DFT results

The neutral point defect V_N (site 2 of 2) in Al₄N₃P [Cmc2₁] (relative to the pure elements, supercell of 48 atoms) was studied in r2SCAN+D4 (remark: doubtful: it includes the strain energy of another functional's geometry), where its defect formation energy equals 5.0 eV.

A neutral O interstitial in TlMnAlF6 [P312] (27-atom cell) was studied in GGA-PBEsol, where its net spin magnetization integrated over the cell equals 13 Bohr magnetons and its largest local spin magnetic moment μ_spin equals 4.303 Bohr magnetons.

the (11-20) MgHg₂ZnTe₄ surface [R3m] (film thickness 4.5 Å) was studied in HSE, where its ionization potential (IP) equals 5.8 eV.

Within HSE12, the (100) surface of HgZn2Te3 [I-4m2] (8.8 Å film) is found to have an ionization potential (IP) of 5.7 eV.

Within r²SCAN, wurtzite SiC is found to have a Hill shear modulus of 202.4 GPa, a VRH-averaged elastic modulus E of 468.4 GPa, an elastic stiffness constant C11 of 535.3 GPa, an elastic stiffness constant C12 of 105.9 GPa, an elastic stiffness constant C13 of 47.41 GPa and an elastic stiffness constant C33 of 577.3 GPa. When SiC (4H, P63mc) is measured, the Young's modulus is 480 GPa (single crystal, 298 K, p-type layer, doubly-clamped beams, resonant beam frequency). When SiC (phase not stated) is measured, the shear modulus is 181 GPa (ceramic, 99.99% purity).

Within PBEsol+D3, Br substituting for N in rock-salt InN [Fm-3m] (1 in 16) is found to have a computed electronic gap between occupied and empty levels of 0.000 eV.

Within r2SCAN+rVV10, the (100) Zr₂RhAu₆ surface [C2/m] (film thickness 12.0 Å) (remark: doubtful: it includes the strain energy of another functional's geometry) is found to have a γ_surf of 1.6 J m⁻².

FeCo3B2 [Fmm2] was studied in PBEsol+DMFT, where its computed band-gap energy equals 0.0 eV.

the (100) CuTa₂O₆ surface [Imm2] (film thickness 5.7 Å) was studied in r²SCAN, where its CBM depth below vacuum equals 5.9 eV.

the (010) Ag₂SnTe₃ surface [Fdd2] (film thickness 13.5 Å) was studied in GGA-PBEsol, where its ⟨dNN⟩ equals 2.726 angstrom, its distance between the top and bottom atomic planes of the slab equals 11.74 angstrom and its minimum nearest-neighbour distance equals 2.686 angstrom.

The point defect Zr_Ta in TaAl₂ [Pnma] (1 of 8 replaced) was studied in r²SCAN, where its lattice parameter a equals 5.680 angstrom, its unit-cell parameter b equals 3.856 angstrom, its c-axis lattice parameter equals 8.901 angstrom, its average distance from the dopant site to its 12 nearest neighbors equals 2.889 angstrom and its atomic volume change ΔΩ/Ω0 equals 1.540 %.

The point defect Cd_Zn in FeZn₂Al₆ [P31m] (1 of 12 replaced) was studied in SevenNet-l3i5 (machine-learned potential), where its energy of substitution equals 0.5 eV.

Fe3Al4 [I4/mmm] was studied in HISS, where its net spin moment equals 0.9 μB per atom.

TbNi2Si2 [I4/mmm] was studied in GGA-PBEsol, where its net spin moment equals 1.2 μB per atom.

the (11-20) RbKAg₂Te₂ surface [P-3m1] (film thickness 9.5 Å) was studied in SG4, where its CBM depth below vacuum equals 2.7 eV.

Fe₂Pd₄Ni₅ [C2/m] was studied in MACE-MPA-0 (machine-learned potential), where its Hill shear modulus equals 73.29 GPa, its VRH-averaged elastic modulus E equals 194.2 GPa, its highest Γ-point phonon frequency of the simulation cell equals 230.6 cm-1, its Hill-averaged Poisson ratio equals 0.325, its longitudinal acoustic velocity (polycrystalline average) equals 5.391 km s⁻¹ and its transverse elastic wave velocity in the polycrystal equals 2.746 km s⁻¹.